Simulation summary

Within r²SCAN+rVV10 on r²SCAN geometries, cleavage through a sheet of interstitial H in the (110) plane of Mo [Im-3m] (3.56 H per nm² or 1 per 4 primitive cells of the plane, neutral cell, cut between atomic planes 2.23 Å apart) (remark: not checked against measurements) is found to have a Griffith work of fracture after relaxation (both fracture surfaces together) of 5.91 J/m2.
Within r²SCAN, cleavage fracture on (100) planes in tetragonal MoSi2 [I4/mmm] (C11b-type, cleaved along a stepped path, cell size 3.20 × 15.63 Å) (remark: not checked against measurements) is found to have a Griffith work of fracture after relaxation (both fracture surfaces together, lowest-energy structure identified by r2SCAN) of 5.34 J/m2.
Within r²SCAN+rVV10 on r²SCAN geometries, cleavage fracture on (111) planes in cubic Pt [Fm-3m] (interlayer spacing 2.27 Å at the cleavage plane) (remark: not checked against measurements) is found to have a relaxed cleavage energy (sum over both faces, 1×1 cell) of 4.17 J/m2, a rigid W_sep (both faces together, unrelaxed) of 4.18 J/m2 and a σ_max of the rigid traction–separation curve (estimated at the r²SCAN peak position) of 29.2 GPa.
Within r²SCAN on rescaled PBEsol geometries, cleavage through a sheet of Sn on Co sites in the (0001) plane of Co [P63/mmc] (4.78 Sn per nm² or 1 per 4 primitive cells of the plane, neutral cell, cut between atomic planes 1.98 Å apart) (remark: not checked against measurements) is found to have a Griffith work of fracture after relaxation (both fracture surfaces together) of 2.59 J/m2.
Cleavage fracture on (100) planes in cubic RuSi [Pm-3m] (split across an interplanar gap of 1.46 Å, exposing ruthenium on one face and silicon on the opposite face) was studied in RPBE on rescaled r²SCAN geometries (remark: not checked against measurements; may be of another magnetic state), where its relaxed cleavage energy (sum over both faces, 1×1 cell) equals 5.24 J/m2, its rigid W_sep (both faces together, unrelaxed) equals 5.76 J/m2 and its σ_max of the rigid traction–separation curve (estimated at the r²SCAN peak position) equals 37.5 GPa.
Within r²SCAN+rVV10 on r²SCAN geometries, cleavage through a sheet of In on Cu sites in the (111) plane of Cu [Fm-3m] (4.52 In per nm² or 1 per 4 primitive cells of the plane, neutral cell, cut between atomic planes 2.06 Å apart) (remark: not checked against measurements) is found to have a Griffith work of fracture after relaxation (both fracture surfaces together) of 2.75 J/m2.
Cleavage fracture on (100) planes in cubic Si [Fd-3m] (fracture between atomic planes initially 1.36 Å apart, faces reconstructed with lateral cell size 7.69 × 7.69 Å) was studied in PBEsol on rescaled r²SCAN geometries (remark: not checked against measurements; may be of another magnetic state), where its Griffith work of fracture after relaxation (both fracture surfaces together, lowest-energy structure identified by r2SCAN) equals 2.68 J/m2.
Within r²SCAN+rVV10 on r²SCAN geometries, cleavage on the (111) plane of RuAl [Pm-3m] (with a stepped cut in a cell of 4.22 × 7.30 Å) (remark: not checked against measurements; r2SCAN probably overstates the clean faces' magnetism) is found to have a Griffith work of fracture after relaxation (both fracture surfaces together, lowest-energy structure identified by r2SCAN) of 6.25 J/m2.
Within r²SCAN+rVV10 on r²SCAN geometries, cleavage fracture on (-201) planes in monoclinic Ga2O3 [C2/m] (prototype: β-Ga2O3, cell: b < c < a, beta = 104°, cut: corrugated, interlock: 0.03 Å, termination: Ga/Ga) (remark: not checked against measurements) is found to have a relaxed cleavage energy (sum over both faces, 1×1 cell) of 2.28 J/m2.
Cleavage fracture on (110) planes in cubic Rh [Fm-3m] (interlayer spacing 1.34 Å at the cleavage plane) was studied in RPBE on rescaled r²SCAN geometries (remark: not checked against measurements; may be of another magnetic state), where its relaxed cleavage energy (sum over both faces, 1×1 cell) equals 4.33 J/m2, its rigid W_sep (both faces together, unrelaxed) equals 4.53 J/m2 and its σ_max of the rigid traction–separation curve (estimated at the r²SCAN peak position) equals 28.9 GPa.
Within r²SCAN, cleavage through a sheet of Pb on Al sites in the (111) plane of Al [Fm-3m] (3.63 Pb per nm² or 1 per 4 primitive cells of the plane, neutral cell, cut between atomic planes 2.30 Å apart) (remark: not checked against measurements) is found to have a Griffith work of fracture after relaxation (both fracture surfaces together) of 0.644 J/m2.
Cleavage fracture on (111) planes in cubic TaC [Fm-3m] (split across an interplanar gap of 1.29 Å, exposing carbon on one face and tantalum on the opposite face) was studied in RPBE on rescaled r²SCAN geometries (remark: not checked against measurements), where its relaxed cleavage energy (sum over both faces, 1×1 cell) equals 7.64 J/m2, its rigid W_sep (both faces together, unrelaxed) equals 8.98 J/m2 and its σ_max of the rigid traction–separation curve (estimated at the r²SCAN peak position) equals 63.7 GPa.
Within r²SCAN, cleavage fracture on (310) planes in cubic AlNi [Pm-3m] (cleaved between atomic layers 0.90 Å apart, each surface terminated by both Ni and Al) (remark: not checked against measurements; r2SCAN probably overstates the clean faces' magnetism) is found to have a relaxed cleavage energy (sum over both faces, 1×1 cell) of 4.74 J/m2, a rigid W_sep (both faces together, unrelaxed) of 4.99 J/m2, a peak tensile stress in unrelaxed cleavage of 28.5 GPa, an opening displacement at peak traction of 0.67 Å and an unrelaxed cleavage energy per broken bond of 0.40 eV.
Cleavage fracture on (111) planes in cubic BaF2 [Fm-3m] (CaF2 prototype, two F-terminated surfaces, initial interplanar distance 1.79 Å at the cleavage plane) was studied in PBEsol on rescaled r²SCAN geometries (remark: not checked against measurements), where its relaxed cleavage energy (sum over both faces, 1×1 cell) equals 0.612 J/m2, its rigid W_sep (both faces together, unrelaxed) equals 0.637 J/m2 and its σ_max of the rigid traction–separation curve (estimated at the r²SCAN peak position) equals 5.56 GPa.
Within RPBE on rescaled r²SCAN geometries, cleavage fracture on (101) planes in orthorhombic NiSi [Pnma] (MnP-type cell with c > a > b, cleaved at a 0.71 Å layer spacing, leaving Si atoms topmost on each face) (remark: not checked against measurements) is found to have a relaxed cleavage energy (sum over both faces, 1×1 cell) of 3.00 J/m2, a rigid W_sep (both faces together, unrelaxed) of 3.39 J/m2 and a σ_max of the rigid traction–separation curve (estimated at the r²SCAN peak position) of 27.6 GPa.
Within PBEsol on rescaled r²SCAN geometries, cleavage fracture on (110) planes in tetragonal TiO2 [P4_2/mnm] (rutile structure, cleaved between atomic layers 0.71 Å apart, both surfaces O-terminated) (remark: not checked against measurements; may depend on the slab's thickness) is found to have a relaxed cleavage energy (sum over both faces, 1×1 cell) of 1.389 J/m2.
Cleavage fracture on (01-12) planes in rhombohedral NbLiO3 [R3c] (LiNbO3 prototype, cleavage through the 0.98 Å interlayer gap, complementary Li and O terminations) was studied in r²SCAN+rVV10 on r²SCAN geometries (remark: not checked against measurements; may depend on the slab's thickness), where its relaxed cleavage energy (sum over both faces, 1×1 cell) equals 2.19 J/m2 and its rigid W_sep (both faces together, unrelaxed) equals 3.05 J/m2.
Within PBEsol on rescaled r²SCAN geometries, cleavage fracture on (311) planes in cubic MgO [Fm-3m] (cleaved along a stepped path, lateral cell parameters 5.14 Å, 5.93 Å and 107°) (remark: not checked against measurements; may depend on the slab's thickness) is found to have a Griffith work of fracture after relaxation (both fracture surfaces together, lowest-energy structure identified by r2SCAN) of 4.33 J/m2.
Within RPBE on rescaled r²SCAN geometries, cleavage fracture on (100) planes in tetragonal Pt2Si [I4/mmm] (cleaved between atomic layers 1.97 Å apart, each surface terminated by both Pt and Si) (remark: not checked against measurements) is found to have a relaxed cleavage energy (sum over both faces, 1×1 cell) of 2.61 J/m2, a rigid W_sep (both faces together, unrelaxed) of 2.80 J/m2 and a σ_max of the rigid traction–separation curve (estimated at the r²SCAN peak position) of 25.0 GPa.
Cleavage through a sheet of interstitial H in the (111) plane of Ir [Fm-3m] (3.91 H per nm² or 1 per 4 primitive cells of the plane, neutral cell, cut between atomic planes 2.22 Å apart) was studied in r²SCAN (remark: not checked against measurements), where its Griffith work of fracture after relaxation (both fracture surfaces together) equals 4.01 J/m2.
the C54 TiSi2(001) / about 5 Å of melt-quenched TaN / C54 TiSi2(001) junction (the lowest in energy of 3 small samples, listed from the bottom up, close-packed rows parallel, with a the shortest axis and c the longest) was studied in PBEsol (remark: the same calculation in r2SCAN missed its lab check; a learned potential made the glass; the film is partly ordered; the film has reacted with the leads; the parted faces rebuild), where its relaxed W_sep at the weakest rigid cut equals 3.21 J/m2.
Within r²SCAN+rVV10 on r²SCAN geometries, cleavage fracture on (110) planes in cubic TiN [Fm-3m] (cleaved between atomic layers 1.50 Å apart, each surface terminated by both Ti and N) (remark: not checked against measurements; r2SCAN probably overstates the clean faces' magnetism) is found to have a relaxed cleavage energy (sum over both faces, 1×1 cell) of 6.59 J/m2, a rigid W_sep (both faces together, unrelaxed) of 7.25 J/m2 and a σ_max of the rigid traction–separation curve (estimated at the r²SCAN peak position) of 48.9 GPa.
Cleavage fracture on (110) planes in cubic ZrC [Fm-3m] (cleaved between atomic layers 1.67 Å apart, each surface terminated by both Zr and C) was studied in RPBE on rescaled r²SCAN geometries (remark: not checked against measurements), where its relaxed cleavage energy (sum over both faces, 1×1 cell) equals 6.06 J/m2, its rigid W_sep (both faces together, unrelaxed) equals 6.62 J/m2 and its σ_max of the rigid traction–separation curve (estimated at the r²SCAN peak position) equals 40.7 GPa.
Within optB88-vdW on rescaled r²SCAN+rVV10 geometries, cleavage on the (10-10) plane of C [P63/mmc] (graphitic structure, a cut that shares one atomic plane's atoms between the two sides) (remark: not checked against measurements; may depend on the slab's thickness) is found to have a relaxed cleavage energy (sum over both faces, 1×1 cell) of 6.08 J/m2.
Cleavage fracture on (110) planes in cubic LiF [Fm-3m] (stepped fracture surface, lateral cell size 3.99 Å by 5.64 Å) was studied in r²SCAN (remark: not checked against measurements), where its Griffith work of fracture after relaxation (both fracture surfaces together, lowest-energy structure identified by r2SCAN) equals 1.437 J/m2.
Cleavage fracture on (110) planes in cubic AlAs [F-43m] (cleaved between atomic layers 2.01 Å apart, each surface terminated by both Al and As) was studied in PBEsol on rescaled r²SCAN geometries (remark: not checked against measurements), where its relaxed cleavage energy (sum over both faces, 1×1 cell) equals 1.631 J/m2, its rigid W_sep (both faces together, unrelaxed) equals 2.65 J/m2 and its σ_max of the rigid traction–separation curve (estimated at the r²SCAN peak position) equals 16.7 GPa.